Computed values

RbSbS2 (Cc)
functional: r²SCAN
r2SCAN high-frequency relative permittivity: 4.32

ZnGe2Br6 (Cm)
functional: a learned potential, on a structure that the potential relaxed and DFT didn't
V_MLIP (MLIP-relaxed geometry, not DFT-relaxed): 29.42 Å3/atom
E_f (MLIP energy and geometry, not DFT-relaxed): -0.714 eV/atom
energy relative to competing phases from a machine-learning potential, on a geometry optimized with the potential but not with DFT: 51 meV/atom

pyrite-type ZnSe2 (Pa-3)
functional: r²SCAN
ρ: 5.91 g/cm³
energy relative to the most stable decomposition products: 135 meV/atom
cohesion energy: 2.61 eV/atom

rhombohedral NaBiTeSe (R3m), pair: Bi Na
functional: PET-MAD, in a cluster expansion on structures that the potential relaxed and DFT didn't
order–disorder temperature TOD from a cluster expansion (CE) of ML-potential energies: 950 K
T for full site disorder (MLIP-based CE): 970 K
cluster-expansion antisite content at 1000 K based on a machine-learning force field: 50 %
cluster-expansion ordering energy based on a machine-learned interatomic potential: 30 meV/atom